Calculated properties

| formula | space group | theory | remark | ω_max(Γ) [1/cm] |
|---|---|---|---|---|
| NaZnP | P4/nmm | GGA-PBEsol | without LO-TO splitting | 296 |
| YNiHgSi2 | No. 119 | GGA-PBEsol | without LO-TO splitting | 480 |